First-principles data

DFT-PBE run on KScHf2O6 in Amm2 finished: ΔHf = -3.14 eV per atom
MACE-MPA-0 (machine-learned potential) run on Ni7AuIn4 in P-6m2 (remark: without LO-TO splitting) finished: highest phonon wavenumber at q = 0 (without LO–TO splitting) = 227 1/cm
PBE+D3(BJ) run on WO2 in P63/mmc finished: compression modulus = 110 GPa
DFT-PBE run on Al3B5Ge in Amm2 finished: ΔHf = 0.26 eV per atom
DFT-PBE run on TaNbV2O10 in Pm, +2% strain along [010], no Poisson relaxation finished: mean nearest-neighbour (NN) spacing = 1.798 Å, shortest Ta nearest-neighbour distance = 1.838 Å, longest Ta bond length in the first coordination shell = 2.234 Å
DFT (LDA) run on TiPtSe2Te2, sheet, +4% uniaxial strain along the shortest lattice vector (remark: doubtful) finished: IP = 4.62 eV
DFT-PBEsol run on Mg3CuO4 in Pm-3m, (001) in-plane biaxial strain of -0.5% finished: average DOS within approximately ±0.2 eV of the Fermi level = 0.170 states/eV per atom, E_strain = 0.599 meV/atom, avg. in-plane stress (+ = tension) = -1.663 GPa
PBE+U run on EuGeN2 in Cmce finished: lattice constant a = 5.726 Å, lattice parameter b = 11.83 Å, c-axis length = 7.290 Å